Calculated properties

Mo₅V in Cmmm by r²SCAN → occupation n_3d per V atom 3.8, centroid of the occupied V 3d PDOS (E_F = 0) -1.93 eV, occupation n_4d per Mo atom 5.2, centroid of the occupied Mo 4d PDOS (E_F = 0) -2.78 eV
Y2Hf3Zn2 in R3m by r²SCAN → occupation n_4d per Y atom 2.4, centroid of the occupied Y 4d PDOS (E_F = 0) -1.76 eV, occupation n_5d per Hf atom 3.2, centroid of the occupied Hf 5d PDOS (E_F = 0) -1.60 eV, occupation n_3d per Zn atom 9.9, centroid of the occupied Zn 3d PDOS (E_F = 0) -7.31 eV
PaK₂TeO₆ in P4mm by r²SCAN → occupation n_5s per Te atom 1.2, centroid of the occupied Te 5s PDOS (E_F = 0) -9.42 eV, occupation n_5p per Te atom 1.5, centroid of the occupied Te 5p PDOS (E_F = 0) -6.44 eV, occupation n_2p per O atom 4.8, centroid of the occupied O 2p PDOS (E_F = 0) -3.73 eV
ZnCs₂I₂Br₂ in Ama2 by r2SCAN+rVV10 → occupation n_4p per Br atom 5.7, occupied Br 4p band center relative to the valence band maximum -1.32 eV
YSc2Cu9 in R-3m by r²SCAN → occupation n_4d per Y atom 2.3, centroid of the occupied Y 4d PDOS (E_F = 0) -2.69 eV, occupation n_3d per Sc atom 1.9, centroid of the occupied Sc 3d PDOS (E_F = 0) -2.08 eV, occupation n_3d per Cu atom 9.7, centroid of the occupied Cu 3d PDOS (E_F = 0) -3.27 eV
Sn₃CrBa₄O₁₂ in Im3̄m by r2SCAN+U → occupation n_5p per Sn atom 0.9, occupied Sn 5p band center relative to the valence band maximum -4.56 eV, occupation n_2p per O atom 5.2, occupied O 2p band center relative to the valence band maximum -2.29 eV
ZrFeKS₃ in Cmcm by r²SCAN → occupation n_3p per K atom 6.0, centroid of the occupied K 3p PDOS (E_F = 0) -14.77 eV, occupation n_3d per Fe atom 6.6, centroid of the occupied Fe 3d PDOS (E_F = 0) -2.93 eV, occupation n_4d per Zr atom 2.8, occupation n_3p per S atom 4.8
Bi₃InK₆ in P1̄ by r2SCAN+rVV10 → occupation n_3p per K atom 6.0, occupied K 3p band center relative to the valence band maximum -14.72 eV, occupation n_5s per In atom 1.3, occupied In 5s band center relative to the valence band maximum -4.78 eV, occupation n_5p per In atom 1.9, occupation n_6s per Bi atom 1.8